Compound & Symmetry & Theory & Remark & Result \\
\hline
dolomite-type B$_2$CaO$_6$Sn & - & r2SCAN+rVV10 & - & highest hole effective mass in any crystal direction 8.84 m0; VB1–VB2 splitting at the VBM 0.32 eV; minimum energy separation to the next conduction band for states near the CBM 2.60 eV; closest approach in energy of the top valence band to the next lower band around the VBM 0.03 eV \\
F$_7$InPb & P-1 & r2SCAN+rVV10 & or more & highest hole effective mass in any crystal direction 50 m0 \\
F$_6$HgZn$_2$ & Pnma & r2SCAN+rVV10 & - & highest hole effective mass in any crystal direction 17.87 m0; VB1–VB2 splitting at the VBM 0.08 eV; minimum energy separation to the next conduction band for states near the CBM 1.01 eV; closest approach in energy of the top valence band to the next lower band around the VBM 0.00 eV; energy of the lowest opposite-spin conduction state above the conduction band minimum 0.00 eV; magnitude of the exchange splitting of the valence band edge 0.00 eV \\
TlSnF3 & R3c & r2SCAN meta-GGA & - & highest hole effective mass in any crystal direction 3.71 m0; VB1–VB2 splitting at the VBM 0.48 eV; minimum energy separation to the next conduction band for states near the CBM 0.67 eV; closest approach in energy of the top valence band to the next lower band around the VBM 0.40 eV; energy of the lowest opposite-spin conduction state above the conduction band minimum 0.00 eV; magnitude of the exchange splitting of the valence band edge 0.00 eV \\
CdO$_6$TeTh & P312 & r2SCAN+rVV10 & - & highest hole effective mass in any crystal direction 4.74 m0; VB1–VB2 splitting at the VBM 0.12 eV; minimum energy separation to the next conduction band for states near the CBM 2.02 eV; closest approach in energy of the top valence band to the next lower band around the VBM 0.00 eV \\
KIF6 & R-3 & r2SCAN meta-GGA & - & highest hole effective mass in any crystal direction 9.69 m0; VB1–VB2 splitting at the VBM 2.42 eV; minimum energy separation to the next conduction band for states near the CBM 0.02 eV; closest approach in energy of the top valence band to the next lower band around the VBM 2.27 eV \\
AgAlO2 & Pna21 & r2SCAN+rVV10 & - & highest hole effective mass in any crystal direction 6.69 m0; VB1–VB2 splitting at the VBM 0.00 eV; minimum energy separation to the next conduction band for states near the CBM 3.34 eV; closest approach in energy of the top valence band to the next lower band around the VBM 0.00 eV; energy of the lowest opposite-spin conduction state above the conduction band minimum 0.00 eV; magnitude of the exchange splitting of the valence band edge 0.00 eV \\
Cl$_6$K$_2$Si & Fm-3m & r2SCAN+rVV10 & - & highest hole effective mass in any crystal direction 1.82 m0; VB1–VB2 splitting at the VBM 0.00 eV; minimum energy separation to the next conduction band for states near the CBM 3.03 eV; closest approach in energy of the top valence band to the next lower band around the VBM 0.00 eV \\